First-principles data

Compound, Space group, Case, Method, Result
YSc4N5, "C2/m, No. 12", -, PET-OMat-S (machine-learned potential), bulk elastic modulus 182 GPa
D03 Fe3Si, -, "neutral Fe-site vacancy (V_Fe) (next to 8 Fe), cell size N_atoms = 32", AM05, electronic DOS in a window of about ±0.4 eV centered on the Fermi energy 1.004 states/eV per atom; spin polarization P close to the Fermi level 14.43 %; total spin magnetic moment of the cell 29.95 μB; highest spin magnetic moment among all atomic sites 2.456 μB
Ba4Cl3F5, "Pm, No. 6", -, PBEsol, mean high-frequency relative permittivity 2.798; long-wavelength index of refraction (isotropic average) 1.673
Ca12N4As3P, "Pm, No. 6", -, HSE06+D3(BJ), calculated band gap Eg 1.8 eV